First-principles data

Formula & Symmetry & System & Method & Remark & ¹⁴N nuclear quadrupole coupling constant [MHz] & Voronoi spin population of the atom [electrons] \\
\hline
BN & F-43m & Mg on B's site next to a vacancy of N, charge -1, spin 1/2, about Cs symmetry, nucleus: N with 4 B at 1.54 to 1.59 Å, 4.12 Å from the atom with the most spin, mean of 2 alike & r2SCAN on HSE06 geometries & - & -0.20 & 0.019 \\
AlN & - & magnesium–germanium defect pair (Mg_Al–Ge_Al), charge -1, spin 1/2, about C1 symmetry, nucleus: N with 3 Al at 1.87 to 1.89 Å and 1 Ge at 1.99 Å, 1.99 Å from the atom with the most spin & r2SCAN on HSE06 geometries & this charge is never the stable one & 1.46 & 0.148 \\
wurtzite GaN & P63mc & B on Ga's site next to P on N's site, charge +1, spin 1/2, about Cs symmetry, nucleus: N with 1 B at 1.58 Å and 3 Ga at 2.00 to 2.09 Å, 2.87 Å from the atom with the most spin & r2SCAN on HSE06 geometries & this charge is never the stable one & -1.00 & 0.092 \\